{"formula": "amorphous In-Ga-Zn oxide (In:Ga:Zn = 1:1:2)", "case": "O atom (bonded to 1 In and 2 Ga; 2.84 Å from the defect) at an O vacancy with one H 2.1 Å away (charge -1; as H on metal; the missing O was bonded to 1 Ga and 3 Zn; the metals nearest to the vacant site are Ga at 1.5 Å, Zn at 1.7 Å, Zn at 1.8 Å, Zn at 2.0 Å and Zn at 3.3 Å)", "xc": "DFT-r2SCAN", "remark": "not checked against measurements; a learned potential made the glass; it may ionize in a larger cell; metals trap two of the electrons, and in HSE06 such forms are almost never as stable as charge +1; without the cell's charged background, about 0.2 eV higher per unit of positive charge; with the core hole its sign may differ", "O 1s binding energy shift in the initial-state approximation, relative to the O mean in the pristine film [eV]": -0.07, "initial-state contribution to the O 1s binding energy shift, referenced to the same atom with no defect present [eV]": -0.32}
{"formula": "aqueous half-reaction [WOF5(OH)]²⁻ + H⁺ + e⁻ ⇌ [WOF5]²⁻ + H2O", "xc": "ωB97M-V/C-PCM//B3LYP-D4 with no outer waters", "remark": "the same calculation in ωB97M-V/SMD missed its lab check", "standard half-cell reduction potential versus SHE [V]": 0.45}
{"formula": "MoBr* dissociation to Mo* + Br* on Si-precovered (14.8 nm⁻²) Si-terminated Mo3Si(110)", "case": "A = 1.35 nm²", "xc": "rev-vdW-DF2", "remark": "this method puts whole depositions too far uphill; the surface itself rearranges; the layer has a lower arrangement that the search missed", "reaction energy with each species adsorbed separately [eV]": 0.83}
{"formula": "the gas-phase dissociation Co(acac)(C2H4) → Co(acac) + C2H4", "case": "acac: acetylacetonato", "xc": "PBE0-D3(BJ)//ωB97X-D3(BJ)", "remark": "not checked against measurements", "energy required to break the bond at T = 0 K [eV]": 1.78}
{"formula": "cleavage of the Si–N bond by H3PO4 in water for the SiF3-NHSi(CH3)3 cluster model of SiCN", "case": "extra explicit waters: 3, etchant: 1 M, mechanism: associative", "xc": "ωB97M-V/SMD//B3LYP-D4", "remark": "this method missed its lab check", "ΔG_RC relative to isolated reactants (T = 25 °C) [kJ mol⁻¹]": 32.8, "free-energy difference at 25 °C (first intermediate, an adduct, minus separated reactants) [kJ mol⁻¹]": 12.5, "relative free energy of the second transition structure (H transfer) at 25 °C, with the sum of the isolated reactants set to zero [kJ mol⁻¹]": 21.7, "Gibbs energy ΔG of the 2nd intermediate (addition complex) relative to the infinitely separated reactants at 25 °C [kJ mol⁻¹]": -12.6, "ΔG(TS3, Si–O formation) vs. separated reactants at 25 °C [kJ mol⁻¹]": 4.5, "Gibbs free energy of the third intermediate (adduct) relative to the separated reactants at 25 °C [kJ mol⁻¹]": -36.5}
{"formula": "amorphous InGaZnO_x (In/Ga/Zn molar ratio 1/4/1)", "case": "Ga atom (bonded to 5 O at 1.81 to 2.07 Å), no defects, quench #7", "xc": "LAK on r²SCAN geometries", "remark": "such values missed their lab check; a learned potential made the glass", "⁷¹Ga quadrupolar coupling constant C_Q [MHz]": -23.9}
{"formula": "cleavage of the Si–O bond of SiH3-OH by F⁻ in water", "case": "extra explicit waters: 3, etchant: 1 M, mechanism: associative", "xc": "r²SCAN-D4/SMD//B3LYP-D4", "remark": "this method missed its lab check; rough, as its top isn't a saddle", "log10 of the reaction rate per bond in 1/s from the Eyring equation at 25 °C with 1 M etchant": -0.7}
{"formula": "a-InGaZnO4", "case": "Ga atom (neighbours O at 1.79, 1.87 and 1.96 Å; nearest metal Zn at 2.92 Å; 3.05 Å from the defect) with the most spin in its sphere at an O vacancy holding one H (charge 0; as H on metal; the missing O was bonded to 3 In and 1 Zn; nearest metals Zn at 1.8 Å, In at 2.2 Å, In at 2.4 Å, In at 2.6 Å and Zn at 3.0 Å)", "xc": "HSE06 on r²SCAN geometries", "remark": "not checked against measurements; a learned potential made the glass; it may ionize in a larger cell; this method's Ga and In couplings were 30 to 70% too small in two measured radicals; the isotropic part lacks core polarization; this form is never the stable one in HSE06", "isotropic ⁶⁹Ga hyperfine interaction A_iso [MHz]": 2681, "⁶⁹Ga principal hyperfine coupling (smallest in magnitude) [MHz]": 2608, "principal ⁶⁹Ga HFCC (middle in magnitude) [MHz]": 2609, "⁶⁹Ga hyperfine principal value (largest in magnitude) [MHz]": 2826}
{"formula": "gaseous SbHCl2", "case": "name: dichlorohydridoantimony", "xc": "binary-encounter-Bethe (BEB) theory on G0W0 levels//ωB97X-D3(BJ)", "remark": "not checked against measurements", "total electron-impact ionization cross section at 12 eV [Å²]": 0.340, "total electron-impact ionization cross section at 15 eV [Å²]": 2.16, "total electron-impact ionization cross section at 20 eV [Å²]": 5.24, "total electron-impact ionization cross section at 30 eV [Å²]": 9.08, "total electron-impact ionization cross section at 50 eV [Å²]": 11.7, "total electron-impact ionization cross section at 70 eV [Å²]": 11.8}
{"formula": "initially bare Al(100), after adsorbing 0.8 Br per nm²", "case": "1.27 nm² cell", "xc": "r²SCAN+rVV10", "initial-state mean Bader charge of the surface aluminum atoms that go on to bond 1 added Br [e]": 0.00, "mean net atomic charge (Bader) after modification, surface Al with 1 added Br neighbours [e]": 0.35, "d_bb(Al–Al), mean over intact back bonds, before modification, surface Al bonded to 1 added Br [Å]": 2.840, "average backbond length to Al after the modification for surface Al bound to 1 of the added Br (intact backbonds only) [Å]": 2.869}
{"formula": "the aqueous cleavage of the Si-Si bond of SiF-Si at a corner of a ten-atom cage cut from silicon and capped with H, as on a (111) face (a cluster model of silicon) by F⁻ with NH4⁺", "case": "3 further explicit waters, etchant at 1 mol/L, its parts already together, associative path", "xc": "ωB97M-V/C-PCM//B3LYP-D4", "remark": "this method missed its lab check; the change with temperature is unreliable; B3LYP-D4 and ωB97M-V disagree, so the saddle may be misplaced", "decadic logarithm of the Eyring–Polanyi rate per bond in s⁻¹ at 80 °C with the pre-formed etchant complex at 1 mol dm⁻³": 0.0}
{"formula": "SiH(GeH3)2–OH + H3O⁺(aq) (Si–O acid hydrolysis, SiGe cluster model)", "case": "extra explicit waters: 3, etchant: 1 M, mechanism: associative", "xc": "LC-ωPBE-D3(BJ)/SMD//B3LYP-D4", "remark": "this method missed its lab check; probably too high, as the hydronium must stay beside the bond", "ΔG_RC relative to isolated reactants (T = 25 °C) [kJ mol⁻¹]": 28.2, "relative Gibbs energy of TS1 (Si-O bond forming and H transfer, 25 °C, separated reactants taken as zero) [kJ mol⁻¹]": 54.5, "ΔG(INT) vs. separated reactants (adduct, 25 °C) [kJ mol⁻¹]": 44.4, "Gibbs free energy of TS2 (Si–O bond cleavage with H transfer) relative to the separated reactants at 25 °C [kJ mol⁻¹]": 54.4}
{"formula": "SiH3CH3 adsorbed on Si-terminated MnP-type RhSi(011) (axes b < a < c) precovered with 4.4 CH2CHCH2 per nm²", "case": "1.58 nm² cell", "xc": "rev-vdW-DF2", "length of the C–H bond in the adsorbed state [Å]": 1.10, "length of the C–Si bond in the adsorbed state [Å]": 1.88, "longest silicon-hydrogen bond length in the adsorbate [Å]": 1.50}
{"formula": "tetragonal SnO", "case": "H(i)-V(Sn) pair, charge -1, C1 but nearly Cs symmetry, local vibrational mode: the 3rd highest of 3, a bend or wag of H across its bond to O", "xc": "DFT-r2SCAN", "fractional contribution of the defect's hydrogen atom to the kinetic energy of the mode": 0.89, "modal KE fraction (O neighbour, 0.97 Å from defect H)": 0.07, "angle of the mode eigenvector to the crystallographic c axis at the defect's hydrogen atom [deg]": 89}
{"formula": "HfZrO4", "sg": "Pc", "case": "S on O's site, on the O site with 1 Hf + 2 Zr neighbours at a mean 2.11 Å, net spin 0 μB at charge 0 and 1 μB at charge -1, in a metastable form at charge 0", "xc": "HISS + one-dimensional multiphonon theory with HSE06 coupling", "remark": "from an extrapolated curve; near or past the s-wave limit, so it only shows fast capture; such values missed their lab check badly, and real capture can be far faster", "electron capture cross section by direct multiphonon emission at 300 K for the defect in charge state 0 [cm²]": 2.6e-14}
{"formula": "the reaction Al(CH3)3Cl* + RuCl(CO)3* → Ru(CH3)Cl(CO)3* + Al(CH3)2Cl* on Al/Ru-terminated RuAl(110)", "xc": "rev-vdW-DF2", "remark": "this method puts whole depositions too far uphill", "reaction energy with each species adsorbed separately [eV]": -1.09}
{"formula": "α-Al2O3", "sg": "R-3c", "case": "N(O)-Mg(Al) pair, charge +1, spin 1/2, about C1 symmetry, nucleus: Al with 5 O at 1.86 to 1.96 Å and 1 N at 2.06 Å, 2.06 Å from the atom with the most spin", "xc": "DFT-HSE06", "²⁷Al quadrupolar coupling constant [MHz]": 4.29, "quadrupole asymmetry parameter": 0.52, "spin-up minus spin-down electron count in the atom's Voronoi cell [electrons]": -0.002, "s-orbital spin population in the atom's PAW sphere [electrons]": -0.002, "integrated p spin density inside the atomic PAW sphere [electrons]": -0.002, "d-projected spin magnetization within the atom's PAW sphere [electrons]": 0.001}
{"formula": "4H-SiC", "sg": "P63mc", "case": "P on C's site next to a vacancy of C, on the hexagonal site of C and the quasi-cubic site of C, net spin 0 μB at charge +1 and 1 μB at charge 0", "xc": "HISS", "remark": "one charge is never the lowest (negative U)", "total mass-weighted distortion ΔQ (+1/0) [amu^½ Å]": 2.02, "largest atomic displacement between the +1 and 0 charge states [Å]": 0.24}
{"formula": "the reaction Hf(CH2)(CH3)* → Hf(CH3)* + CH2* on Si-terminated HfSi(210) (axes b < c < a)", "xc": "rev-vdW-DF2", "transition-state Hf–C bond length for the bond being broken [Å]": 3.84, "modulus of the imaginary harmonic frequency of the transition structure on a rigid slab [cm-1]": 44, "transition-state net Bader charge of the adsorbate [e]": -0.76, "zero-point energy contribution to the forward activation barrier [eV]": 0.02}
{"formula": "gas-phase reaction Cu(nacnac)(CNMe) → Cu(nacnac) + CNMe", "case": "CNMe: methyl isocyanide, nacnac: N,N'-dimethyl-2,4-pentanediiminato", "xc": "a collision-limit estimate on CCSD(T)//PBE0-D3(BJ)", "remark": "not checked against measurements", "log10 of the upper-bound first-order rate constant (s⁻¹) in the high-pressure limit at 200 °C": 2.1}
{"formula": "the reaction HCHO* → CH2* + O* on Si/Ti-terminated C54-TiSi2(131) (axes a < b < c)", "xc": "harmonic transition-state theory on r²SCAN+rVV10//rev-vdW-DF2", "remark": "the same calculation in rev-vdW-DF2 missed its lab check on barriers", "log10(k_f/s⁻¹) at 200 °C": 4.5, "log10(k_f/s⁻¹) at 300 °C": 6.0, "log10(k_f/s⁻¹) at 400 °C": 7.1, "300 °C reverse rate constant per site at unit coverages, log10(k/s⁻¹)": -9.9, "common logarithm of the reaction probability per molecule striking the surface from the gas at 300 °C": 0.0}
{"formula": "the aqueous reaction HF + ZrF3(OSi(OH)3) → Si(OH)4 + ZrF4", "case": "undissociated molecules at 1 mol/L in pure water, no explicit solvent", "xc": "DLPNO-CCSD(T)/CBS//B3LYP-D4 plus ωB97M-V/SMD solvation", "remark": "checked against only a few measurements; the continuum hydrates HF too weakly", "Gibbs free energy of reaction at 25 °C [kJ mol⁻¹]": -34.6}
{"formula": "non-polar orthorhombic Hf0.5Zr0.5O2 (space group Pbcn) co-doped with 6.25 cat.% Ba and 12.5 cat.% Ta", "case": "stress-free, Hf13Zr13Ta4Ba2O64 SQS supercell, one configuration", "xc": "r²SCAN+rVV10", "cell volume per cation [Å3]": 36.78}
{"formula": "dicobalt hexacarbonyl tert-butylacetylene adsorbed on Ir(111), with a quarter layer of O in fcc hollows (2×2)", "case": "associative (non-dissociative) adsorption at 0.98 nm⁻²", "xc": "rev-vdW-DF2", "remark": "not checked against measurements; at best metastable, as a reacted form is lower in r2SCAN+rVV10", "adsorbate binding energy E_b (more negative = stronger binding) [eV]": -1.34}
{"formula": "hexagonal La2O3", "case": "Cr(La) center, charge -2, spin 5/2, about C1 symmetry, nucleus: La with 7 O at 2.39 to 2.76 Å, 5.4 Å from the atom with the most spin", "xc": "DD-PBE0 on HSE06 geometries", "remark": "hardly checked against measurements for such a metal; this charge is never the stable one; the ground state is unsure; the isotropic part lacks core polarization", "isotropic part of the ¹³⁹La hyperfine tensor [MHz]": 2.49, "lanthanum-139 axial hyperfine parameter b (with A∥ = a + 2b) [MHz]": 0.27}
{"formula": "β-Ga2O3", "sg": "C2/m", "case": "Au on Ga's site, charge +1, spin 1/2, on the Ga site with 6 O at a mean 2.00 Å, about C1 symmetry, nucleus: O with 3 Ga at 1.87 to 2.05 Å and 1 Au at 2.25 Å, 2.25 Å from the atom with the most spin", "xc": "DD-PBE0 on HSE06 geometries", "a_iso(¹⁷O) [MHz]": -76.7, "uniaxial hyperfine constant b of the oxygen-17 nucleus (A∥ = a + 2b) [MHz]": -32.2, "electric quadrupole interaction constant eQV_zz/h of O-17 [MHz]": -1.97, "spin-up minus spin-down electron count in the atom's Voronoi cell [electrons]": 0.189}
{"formula": "solid Fe(C12H20P)2 (C12H20P has SMILES CCc1[p-]c(CC)c(CC)c1CC)", "case": "molecular crystal, space group C2/c, 4 formula units per primitive cell", "xc": "r²SCAN-D4//rev-vdW-DF2", "remark": "the same calculation in rev-vdW-DF2 missed its lab check on differences between like compounds", "electronic energy change on sublimation (no vibrational terms) [kJ mol⁻¹]": 131.1, "Δ_subH at 298 K (approximated by static Δ_subE − 2RT) [kJ mol⁻¹]": 126.2, "change in D4 dispersion energy on sublimation (static, gas minus crystal) [kJ mol⁻¹]": 94.0}
{"formula": "amorphous Ta2O5 with 4.7 OH per nm²", "case": "reaction O-H* + O-Ti(OiPr)3* → (O)2Ti(OiPr)2* + iPrOH (later ligand exchange; following O-H* + Ti(OiPr)4 → O-Ti(OiPr)3* + iPrOH; the grafted Ti is bonded to two O and one OH of the surface), 1.27 nm² cell", "xc": "r²SCAN+rVV10", "remark": "one patch of a glass that a learned potential made; the initial surface has a lower form", "zero-point vibrational energy (ZPVE) correction to the reaction energy for forming the separated products [eV]": 0.01}
{"formula": "interstitial O near the Al2O3/Si(001) interface", "case": "0.6 Å into the Si from interface 2, the lower (001) face of Si against Al2O3, bonded to 2 Si at charge 0, bonded to 2 Al at charge -2, Fermi level at the VBM of Si, against O2 molecules", "xc": "HISS", "remark": "one site in one model; its depth differs with its charge; not checked against measurements", "formation energy of the defect with charge q = -1 [eV]": -1.49}
{"formula": "the reaction Ni(iPr-amd)2* → Ni(CH3CH(CH2)NC(CH3)NCH(CH3)CH3)(iPr-amd)* + H* on Al/Ni-terminated NiAl(110) precovered with 3.0 C2H5 per nm²", "case": "1.64 nm² cell, iPr-amd: N,N'-diisopropylacetamidinate", "xc": "harmonic transition-state theory on r²SCAN+rVV10//rev-vdW-DF2", "remark": "the same calculation in rev-vdW-DF2 missed its lab check on clean surfaces' barriers; the surface itself rearranges; any barrier to entering the layer is left out; may be too fast, as any rise to the separated fragments isn't counted", "base-10 logarithm of the reaction probability per incident gas molecule at 300 °C, if not blocked by the layer": -10.8}
{"formula": "one S atom on free-standing graphene with a single C vacancy whose 3 rim atoms are replaced by N", "case": "where the atom lands", "xc": "rev-vdW-DF2 on r²SCAN+rVV10 geometries", "total m_spin [μ_B]": 0.97}
{"formula": "substitutional F on the O site in amorphous Ga-Zn-O (Ga:Zn = 5:1)", "case": "at an O site with original Ga–O bond lengths of 1.85, 1.85 and 1.89 Å", "xc": "DFT-HSE06", "remark": "a learned potential made the glass; not checked against measurements; one site in one model; one of its charges may have a lower form; the ion has left its site, so it's more like an interstitial near a neutral vacancy; it settled at another place or with other bonds", "transition level ε(+/-) measured down from the CBM [eV]": 0.14}